DFT results

melt-quenched amorphous InGaZnO₄ (quench rate 270 K/ps), Ga atom (bonded to 4 O at 1.82 to 1.89 Å) (the lower in coupling of 2 such), defect-free quenched configuration #8 by LAK on r2SCAN geometries (remark: such values missed their lab check; a learned potential made the glass) -> ⁷¹Ga quadrupolar coupling constant C_Q 12.2 MHz
gas-phase reaction Ag(OH) → Ag + OH by ωB97M(2)//PBE0-D3(BJ) (remark: not checked against measurements) -> BDE_298 238.2 kJ/mol
the gas-phase dissociation IF3 → IF2 + F by PBE0-D3(BJ)//ωB97X-D3(BJ) (remark: not checked against measurements) -> BDE(0 K) 2.87 eV
LaNiBN (P4/nmm), r2SCAN structure by DFT-r2SCAN -> areal ballistic conductance for transport normal to the (001) plane 0.465 ×10¹⁵ S/m², areal ballistic conductance for transport normal to the (100) plane 0.690 ×10¹⁵ S/m², areal ballistic conductance for transport normal to the (110) plane 0.696 ×10¹⁵ S/m², areal ballistic conductance for transport normal to the (101) plane 0.654 ×10¹⁵ S/m², areal ballistic conductance for transport normal to the (111) plane 0.670 ×10¹⁵ S/m²
the reaction CHC* + O* → C2* + OH* on Rh(211) by rev-vdW-DF2 -> d(C–H) at the transition state for the bond being cleaved 1.44 Å, dTS(H-O), forming bond 1.28 Å, transition-state imaginary-mode wavenumber with immobile slab atoms, sign dropped 1695 cm^-1, net Bader charge on the adsorbate in the activated complex -1.17 e, ZPE(TS) − ZPE(reactant state) -0.15 eV
extra Na atom in borosilicate glass with four B to 15 Si, charge state q = +1, arithmetic mean over cells by DFT-r2SCAN (remark: the glass is a bond-switching model) -> q_Bader(Na) at the migration saddle 0.92 e, M_tot (migration transition state) 0 μB, distance from Na to its nearest atom at the transition state of migration 2.28 Å, strain energy of the amorphous host at the migration saddle point 0.45 eV
amorphous 1:1:4 indium-gallium-zinc oxide, Ga atom (bonded to 4 O; 3.42 Å from the defect) at an O vacancy (charge +2; the missing O was bonded to 1 In, 1 Ga and 2 Zn; nearest metals Zn at 1.7 Å, Zn at 2.1 Å, Ga at 2.3 Å, In at 2.7 Å and Zn at 3.1 Å) by HSE06 on r2SCAN geometries (remark: such values missed their lab check; a learned potential made the glass; the sign means little, as η is near 1) -> ⁷¹Ga quadrupolar coupling constant C_Q -19.2 MHz
amorphous SiO₂ surface with an OH density of 4.1 nm⁻², MoOCl4 adsorbed on a full inhibitor layer of butylphosphonic acid (bound by BuPO3H2 + OH* → PC4H10O3* + H2O; 3.4 per nm²), 1.45 nm² supercell by optB88-vdW//r2SCAN+rVV10 (remark: not checked against measurements; one patch of a glass that a learned potential made; the slab has a lower form) -> molecular E_ads, negative for exothermic adsorption -1.02 eV
HF-induced splitting of the Si–N bond in a water-solvated silicon nitride cluster (Si(NH₂)(OH)₂-N(SiH₃)₂), with 3 extra explicit water molecules and 1 M etchant, via an associative route by ωB97M-V/SMD//B3LYP-D4 (remark: this method missed its lab check; probably overstates the barrier, as another protonated group would leave first; a lower path may exist; ωB97M-V's Si-N barriers are far below those from measured etch rates) -> ΔG‡ component at 25 °C from the electronic energy in vacuum 61.6 kJ/mol, continuum solvation component of the Gibbs free energy barrier at 25 °C 8.1 kJ/mol, zero-point energy contribution to the Gibbs free energy of activation at 25 °C -2.8 kJ/mol, thermal correction to ΔH‡ at 25 °C (ZPE not included) -5.4 kJ/mol, -TΔS term in the Gibbs free energy barrier at 25 °C 14.6 kJ/mol
CH₃_ad → CH₂_ad + H_ad on RhSi(011) (MnP-type, Si-terminated, axes b < a < c) by rev-vdW-DF2 -> d(C–H) at the transition state for the bond being cleaved 1.68 Å, transition-state imaginary-mode wavenumber with immobile slab atoms, sign dropped 794 cm^-1, net Bader charge on the adsorbate in the activated complex -0.72 e, ZPE(TS) − ZPE(reactant state) -0.13 eV
single Cu adatom on Co-substituted W(110) (Co in 1/4 of the top layer) by RPBE (remark: not checked against measurements; the added element's arrangement is assumed) -> adatom migration barrier for hopping in the most favorable direction 0.365 eV
one added water molecule (whole or as two hydroxyls) in amorphous In-Zn oxide (In:Zn = 1:1), mean over sites beside voids by DFT-r2SCAN (remark: a learned potential made the glass; not checked against measurements, and a related check on crystals missed) -> energy of two hydroxyls relative to the intact molecule -0.65 eV